Computed values

[DFT-r2SCAN] Be/BP (110): interface energy = 2.22 J/m²
[DFT-r2SCAN] Pd2YO4 (space group I4_1/a): energy of formation = -1.81 eV per atom